According to DFT-r2SCAN, tetragonal MgPd2 (I4/mmm, No. 139) has a DOS at E_F of 0.30 per eV per atom.